| crystal | symmetry | case | functional | work function [eV] |
|---|---|---|---|---|
| Ca₂AgIn | Fm-3m | (110) surface, 5.3 Å film | DFT-r2SCAN | 3.03 |